DFT results

the reaction Al(CH3CH(CH2)CH3)* + H* → Al* + CH3CH(CH3)CH3* on Al-terminated D023-ZrAl3(110) was studied in rev-vdW-DF2 (remark: this method puts whole depositions too far uphill), where its reaction energy (each species adsorbed separately) equals -0.14 eV.
Within DFT (r2SCAN), the complex formed by a Ga dopant on a Zr site and a Ga dopant on a Zr site in monoclinic ZrO2 (in the q = 0 charge state) (remark: such values missed their lab check) is found to have an initial-state O 1s binding-energy shift from the perfect crystal (one atom 0.7 Å from the defect's centre) of 2.21 eV, an initial-state O 1s binding-energy shift from the perfect crystal (one atom 1.2 Å from the defect's centre) of 2.29 eV, an initial-state O 1s binding-energy shift from the perfect crystal (one atom 2.4 Å from the defect's centre) of 0.06 eV, an initial-state O 1s binding-energy shift from the perfect crystal (one atom 2.5 Å from the defect's centre) of 0.04 eV, an initial-state O 1s binding-energy shift from the perfect crystal (one atom 3.0 Å from the defect's centre, the lower in value of 2 sorts there) of 0.00 eV and an initial-state O 1s binding-energy shift from the perfect crystal (one atom 3.0 Å from the defect's centre, the higher in value of 2 sorts there) of 0.34 eV.
The band of the antisymmetric C-H stretch of CH3 bonded to O (2 modes per cell) at the reacting site before the step OMe* → H2C=O* + H* (earlier: OMe is adsorbed alone) on adsorbate-free Mo(110) (cell area 1.1 nm²) was studied in r2SCAN+rVV10 (remark: such values missed their lab check in r2SCAN+rVV10), where its harmonic wavenumber (intensity-weighted mean) equals 3096 cm-1, its anharmonic wavenumber (Morse estimate) equals 2965 cm-1 and its harmonic wavenumber with D in place of H equals 2298 cm-1.
Ge (Fd-3m) doped with 0.781 at.% substitutional Zn (3.4×10²⁰ cm⁻³) (periodic dopants in charge state q = 0, undoped lattice parameters from r2SCAN, w/o SOC, CB edge taken as Ec(L)) was studied in DFT (r2SCAN) (remark: not checked against measurements), where its spectral weight kept by the unfolded band (at the Fermi surface) equals 67 %, its share of the band on Zn (at the Fermi surface) equals 4.7 % and its share of the band on the replaced atom before doping (at the Fermi surface) equals 0.8 %.
Within transition-state theory on r2SCAN+rVV10, the reaction O-H* + SiH3(NsBu2) → O-SiH3* + HNsBu2 (first ligand exchange; NsBu2 = di-sec-butylamido) on amorphous SiO2 with a surface OH density of 4.1 nm⁻² (1.45 nm² supercell) (remark: this method missed its lab check on barriers; one patch of a glass that a learned potential made; the products lie above the transition state) is found to have a log10 of the rate constant of crossing the barrier in s⁻¹ (from an intermediate, 100 °C) of 11.4, a log10 of the rate constant of crossing the barrier in s⁻¹ (from an intermediate, 200 °C) of 11.7, a log10 of the rate constant of crossing the barrier in s⁻¹ (from an intermediate, 300 °C) of 11.9 and a log10 of the rate constant of crossing the barrier in s⁻¹ (from an intermediate, 400 °C) of 12.1.
Within r2SCAN on HSE06 geometries, Hf on Al's site next to S on N's site in wurtzite AlN in P63mc (charge 0, spin 1, about C3v symmetry, nucleus: Hf with 4 N at 2.10 to 2.45 Å and 1 S at 2.40 Å, part of the defect and with the most spin) is found to have a net spin on the atom (in its Voronoi cell) of 0.892 electrons.
Within DFT (r2SCAN), C on O's site next to Si on Hf's site in HfO2 in Pca21 (charge +2, at a 4-fold site of O, C1 symmetry, local vibrational mode: the 2nd highest of 3) (remark: its lab check passed, but had no case like this; the structure may be metastable in r2SCAN) is found to have an isotope shift of the harmonic wavenumber (¹³C in place of ¹²C at the defect's C) of -4.5 cm-1, an isotope shift of the harmonic wavenumber (³⁰Si in place of ²⁸Si at the defect's Si) of -10.5 cm-1 and an isotope shift of the harmonic wavenumber (¹⁸O in place of ¹⁶O at an O 1.64 Å from the defect's Si) of -18.5 cm-1.
Within r2SCAN+rVV10 on rev-vdW-DF2 geometries, an ordered monolayer of the phosphonic acid C6H6F9O3P (R-PO(OH)2 → RPO3H* + ½ H2, R = 1H,1H,2H,2H-perfluorohexyl) on bare Pt(111) substrate (packing density 3 molecules/nm², 1 per supercell) (remark: not checked against measurements) is found to have a reaction energy per molecule (from the uncoated surface and the gas, negative if favourable) of -1.55 eV and a work function of the uncoated surface of 5.84 eV.
Within r2SCAN+rVV10, the reaction N-H* + GeMe4 → N-GeMe3* + CH4 (first ligand exchange) on (0001)-oriented beta-Si3N4 with surface concentrations of 6.0 NH2/nm2 and 6.0 NH/nm2 (1.50 nm² supercell) is found to have a zero-point correction to the activation barrier (from the adsorbed state) of -0.10 eV, a zero-point correction to the transition-state energy (relative to the separated reactants) of -0.10 eV, a zero-point correction to the adsorption energy before reaction of 0.00 eV and a zero-point correction to the reaction energy (from the separated reactants to the separated products) of -0.06 eV.
Within DFT (r2SCAN), an O atom (bonded to 1 Ga and 2 Zn; 3.01 Å from the defect) at interstitial H (charge +1; as a hydroxyl; nearest metals Ga at 2.6 Å, Zn at 2.6 Å, In at 2.7 Å, In at 2.7 Å and In at 2.7 Å) in amorphous InGaZnO_x (In/Ga/Zn molar ratio 2/3/1) (remark: not checked against measurements; a learned potential made the glass; the structure isn't a minimum in HSE06; includes a lasting rearrangement of the glass; without the cell's charged background, about 0.2 eV higher per unit of positive charge; with the core hole its sign may differ) is found to have an initial-state O 1s binding-energy shift (relative to its element's mean in the defect-free film) of -0.59 eV and an initial-state O 1s binding-energy shift (relative to the same atom without the defect) of 0.23 eV.
Within LAK with a full core hole on r2SCAN geometries, an O atom (of a hydroxyl; neighbours In at 2.12 Å (which has 5 O), In at 2.14 Å (5 O), In at 2.63 Å (6 O); H at 0.991 Å; 0.99 Å from the defect) at interstitial H (charge +1; as a hydroxyl; nearest metals Ga at 2.6 Å, In at 2.7 Å, In at 2.8 Å, In at 2.9 Å and Zn at 3.3 Å) in amorphous InGaZnO_x (In/Ga/Zn molar ratio 5/1/6) (spectral broadening 1 eV, measured ZnO peak used as the energy calibration standard) (remark: not checked against measurements; a learned potential made the glass) is found to have a peak cross-section of the O K-edge absorption (1st of 3 peaks) of 0.80 Mb, a peak cross-section of the O K-edge absorption (2nd of 3 peaks) of 1.44 Mb and a peak cross-section of the O K-edge absorption (3rd of 3 peaks) of 0.36 Mb.
An ordered monolayer of the phosphonic acid C4H11O3P (R-PO(OH)2 → RPO3H* + ½ H2, R = butyl) on bare WC(0001), ending in W was studied in rev-vdW-DF2 (remark: this kind of calculation missed its lab check), where its packing density with the lowest energy per molecule (out of 3.42, 3.9 and 4.55) equals 4.55 molecules/nm².
Within transition-state theory on rev-vdW-DF2//r2SCAN+rVV10, the etch step (*Ge)SiH2(OH) + HCl(g) → *GeH + SiH2Cl(OH)(g) (HCl breaking the last Si-Ge back bond) on (111) surface of germanium with every outermost atom terminated by a single hydrogen atom (1.25 nm² surface cell) (remark: r2SCAN+rVV10 missed its lab check on barriers) is found to have a log10 of the rate of crossing the barrier in s⁻¹ (from the gas at 1 Torr, per free site, 25 °C) of -12.9, a log10 of the rate of crossing the barrier in s⁻¹ (from the gas at 1 Torr, per free site, 250 °C) of -6.4, a log10 of the rate of crossing the barrier in s⁻¹ (from the gas at 1 Torr, per free site, 600 °C) of -2.8, a log10 of the rate constant of crossing the barrier in s⁻¹ (from the adsorbed state, 25 °C) of -7.5, a log10 of the rate constant of crossing the barrier in s⁻¹ (from the adsorbed state, 250 °C) of 0.9 and a log10 of the rate constant of crossing the barrier in s⁻¹ (from the adsorbed state, 600 °C) of 5.4.
Within r2SCAN + transition-state theory, Cl_O in low-density a-InGaZnO4 (5.53 g/cm³) (mean across sites) (remark: a learned potential made the glass; not checked against measurements; a lower hop is often missed; one hop doesn't show how mobile it is) is found to have a log10 of the lowest-barrier hop's rate per second (charge +1, Cl moves to another place, at 100 °C) of 0.7, a log10 of the lowest-barrier hop's rate per second (charge +1, Cl moves to another place, at 250 °C) of 4.2 and a log10 of the lowest-barrier hop's rate per second (charge +1, Cl moves to another place, at 400 °C) of 6.2.
Within LAK on r2SCAN geometries, an O atom (bonded to 2 Ga and 2 Zn; 2.48 Å from the defect) at an O vacancy (charge 0; the missing O was bonded to 1 Ga and 2 Zn; nearest metals Ga at 1.5 Å, Zn at 1.8 Å, Zn at 2.1 Å, Ga at 2.8 Å and Ga at 3.3 Å) in amorphous gallium zinc oxide with an atomic Ga:Zn ratio of 1:1 (remark: such values missed their lab check; a learned potential made the glass) is found to have a quadrupole coupling C_Q of ¹⁷O of 1.67 MHz.
the Co-decorated Σ9 (114)[1-10] symmetric tilt grain boundary in fcc Ir (dopant on Ir site, 3.19 dopant atoms/nm²) was studied in r2SCAN + Landauer transport (remark: this method missed its lab check on pure metals' clean boundaries; a lower structure may exist; the functionals differ widely on the added resistance; what a magnetic solute adds depends strongly on the functional; may not be converged), where its specific resistance added to the clean boundary's equals 0.052 fΩ m², its specific resistance equals 0.602 fΩ m², its mean electron reflection probability equals 55.3 % and its Landauer conductance per area equals 0.9177 ×10¹⁵ S/m².
Within HSE06 on r2SCAN+rVV10 geometries, a free-standing (001) film of 6 cation layers cut from θ (C2/m) Al2O3 (indexed on a 11.8 × 2.9 × 5.6 Å cell, in-plane lattice relaxed, with areas as cut, bare) (remark: not checked against measurements; the k-mesh can miss a band edge) is found to have an electron affinity (from the bulk band edge, mean of both faces) of 4.41 eV.
A freestanding nanowire (growth direction [100], diameter 2.11 nm) of cubic AlCo in Pm-3m (periodic Al44Co44 cell of 88 atoms, current parallel to the wire, at 300 K) was studied in DFT (PBEsol) (remark: not checked against measurements; another spin state competes), where its ballistic conductance (Fermi level shifted by -0.2 eV) equals 26.9 G₀, its ballistic conductance (Fermi level shifted by -0.1 eV) equals 26.7 G₀, its ballistic conductance (Fermi level shifted by +0.1 eV) equals 27.1 G₀ and its ballistic conductance (Fermi level shifted by +0.2 eV) equals 32.1 G₀.
Within DD-PBE0 on HSE06 geometries, a vanadium dopant on a Si site in sinoite (Si2N2O) (charge -1, spin 1, about C1 symmetry, nucleus: Si with 1 O at 1.63 Å and 3 N at 1.68 to 1.74 Å, 3.06 Å from the atom with the most spin) (remark: the isotropic part lacks core polarization) is found to have an isotropic ²⁹Si hyperfine coupling a of -13.1 MHz and an axial ²⁹Si hyperfine coupling b (A∥ = a + 2b) of -0.97 MHz.
Cl loss from WCl6* to give WCl5* and Cl* on the Si-terminated (112) facet of tetragonal-phase WSi2 already covered by 6.4 Cl adatoms per nm² (surface cell area 1.24 nm²) was studied in harmonic transition-state theory on rev-vdW-DF2 (remark: this method missed its lab check on clean surfaces' barriers; the surface itself rearranges; it may split as it lands; a ligand has nearly left the adsorbed molecule; the layer has a lower arrangement that the search missed; the barrier may be too high, as the path starts above the reactants' lowest state; the layer rearranges into a higher form than its reference, and a lower one may exist; may include a further rebuilding of the surface; may be too fast, as any rise to the separated fragments isn't counted), where its log10 of the forward rate constant in s⁻¹ (200 °C) equals 8.4, its log10 of the forward rate constant in s⁻¹ (300 °C) equals 9.1 and its log10 of the forward rate constant in s⁻¹ (400 °C) equals 9.6.
Within TASK, an O vacancy near the amorphous Al2O3/β-Ga2O3(-201) interface (a-Al2O3 side of interface 2, d = 1.0 Å) (remark: one site in one model; one charge is only metastable; a lower structure may be missing; the same calculation in HSE06 missed its lab check) is found to have a transition level above valence band of β-Ga2O3 (+2/+1) of 4.42 eV.
Within HISS, N on O's site near the interface of amorphous HfO2 on amorphous InGaZn4O7 (5.5 Å into the amorphous HfO2 from interface 2, at a site bonded to 4 Hf, Fermi level at the VBM of amorphous InGaZn4O7, against N2 molecules and O2 molecules) (remark: one site in one model; not checked against measurements) is found to have a formation energy (charge 0) of 5.82 eV and a formation energy (charge -1) of 7.96 eV.
A kink in the [1-11]-oriented step on the (110) surface of cubic AlNi in Pm-3m (unreconstructed, (6 5 -2) and (10 7 -2) kinked vicinals, kink-kink distance 8.3 and 11.6 Å, terrace width 7.7 and 8.5 Å, average of the four kink sorts) was studied in DFT (PBEsol) (remark: the same calculation in r2SCAN+rVV10 missed its lab check; not converged with the slab's thickness or the k-mesh; negative in at least one functional, perhaps from numerical error or the kinks' interaction), where its kink formation energy equals 296 meV.
the surface reaction SiF2I(a) → SiFI(a) + F(a) on the Si termination of HfSi(210) (unit cell axes b < c < a) was studied in RPBE//rev-vdW-DF2 (remark: not checked against measurements), where its reaction energy (each species adsorbed separately) equals -0.12 eV.
Within HSE06 ΔSCF on r2SCAN geometries, an O atom (neighbours In at 2.04 Å (which has 6 O), In at 2.08 Å (5 O), In at 2.23 Å (3 O); 2.43 Å from the defect) at an O vacancy with one H 2.8 Å away (charge -1; as H on metal; the missing O was bonded to 3 In; the metals nearest to the vacant site are In at 1.4 Å, Zn at 2.0 Å, Zn at 2.4 Å, In at 2.5 Å and Zn at 3.2 Å) in amorphous indium zinc oxide with an atomic In:Zn ratio of 2:1 (remark: not checked against measurements; a learned potential made the glass; the structure isn't a minimum in HSE06; it may ionize in a larger cell; metals trap two of the electrons, and in HSE06 such forms are almost never as stable as charge +1; without the cell's charged background, about 0.2 eV higher per unit of positive charge) is found to have a core-level O 1s binding-energy shift (relative to its element's mean in the defect-free film) of -0.18 eV.
The complex formed by a F dopant on an O site and a Zr dopant on a Sc site in bixbyite Sc2O3 (energetically preferred configuration in each charge state) was studied in hybrid DFT (HSE06) (remark: the supercell may bias an open shell's anisotropy; not checked against measurements), where its lowest principal value of the elastic dipole (positive if it expands the crystal) (charge -1, Fermi level at the valence band top) equals 9.9 eV, its middle principal value of the elastic dipole (positive if it expands the crystal) (charge -1, Fermi level at the valence band top) equals 11.0 eV and its highest principal value of the elastic dipole (positive if it expands the crystal) (charge -1, Fermi level at the valence band top) equals 12.9 eV.
Within hybrid DFT (HSE06), Y on La's site in hexagonal La2O3 in P-3m1 (charge -1, spin 1/2, about Cs symmetry, nucleus: O with 1 Y at 2.28 Å and 3 La at 2.30 to 2.35 Å, 4.57 Å from the atom with the most spin) (remark: the defect's images may have set the spin's place) is found to have an isotropic ¹⁷O hyperfine coupling a of -2.17 MHz, an axial ¹⁷O hyperfine coupling b (A∥ = a + 2b) of -3.48 MHz, a quadrupole coupling eQVzz/h of ¹⁷O of 0.88 MHz, a field-gradient asymmetry η of 0.86, a net spin on the atom (in its Voronoi cell) of 0.063 electrons and a net p spin on the atom (in its PAW sphere) of 0.013 electrons.
the reactant complex of the gas-phase ligand exchange Ni(Me-amd)2 + AlH3 → NiH(Me-amd) + AlH2(Me-amd) (singlet; Me-amd: N,N'-dimethylacetamidinate) was studied in r2SCAN-D4//ωB97X-D3(BJ) (remark: not checked against measurements; spin-contaminated), where its enthalpy at 298 K relative to the separated reactants equals -144.0 kJ/mol.
Within optB86b-vdW on r2SCAN geometries, an Y dopant on a Ta site in cubic TaC in Fm-3m (chemical potentials bounded by the elemental phases or spontaneous vacancy formation, competing compounds not considered) (remark: not checked against measurements) is found to have a solution energy (Ta-rich, Y from bulk Y) of -0.30 eV and a solution energy (C-rich, Y from bulk Y) of -0.90 eV.
polar orthorhombic (Pca21) Hf0.5Zr0.5O2 with Sr on 3.12% of the cation sites, compensating vacancies on 1.56% of the O sites and uncompensated vacancies on 3.12% of the O sites (stress-free, one quasi-random Zr16Hf15SrO61 cell) was studied in DFT-LDA (remark: not checked against measurements), where its theoretical band gap (counting any defect levels) equals 0.89 eV.
Within one-shot HSE06 on r2SCAN+rVV10 orbitals and geometries, a free-standing (111) film of 6 cation layers cut from polar orthorhombic (Pca21) HfO2 (polar axis c, with 1 × (OH⁻ added on the positive face and H⁺ added on the negative face), doped with 2 Al for Hf and 1 O vacancy per 45 Å² cell, dopants in the outermost cation layer at the polarization's positive face) (remark: the same calculation in r2SCAN+rVV10 missed its lab check; includes a lasting rearrangement of the host; the doped film is only metastable with the dopants in the middle) is found to have a segregation energy from the film's middle (negative if favorable) of -1.005 eV per Al.
The band of the symmetric N-C stretch of CH3 bonded to N (4 modes per cell) at the reacting site after the step Hf(NMe2)4 → Hf(NMe2)3* + NMe2* on adsorbate-free Ru(0001) (cell area 1.0 nm²) was studied in r2SCAN+rVV10 (remark: not checked against measurements; the product may have lower forms), where its infrared intensity (per cell, field normal to the surface) equals 49 km/mol.